1. CdMg2O3 in P-3m1, trigonal: DFT-r2SCAN average Mg Bader charge 1.75 e, average Cd Bader charge 1.22 e, average O Bader charge -1.57 e
2. Al7Cu2Y2Eu in R-3m, rhombohedral: DFT-r2SCAN density of states at the Fermi level 0.50 per eV per atom
3. NH4WCl6 in C2/c: r2SCAN+U+rVV10 magnetic moment per atom 0.00 Bohr magnetons per atom
4. ZrMg3Sc4 in P4/mmm, tetragonal: DFT-r2SCAN ε′(633 nm) -5.1, absorptive part ε2 of the complex permittivity for 633 nm light 15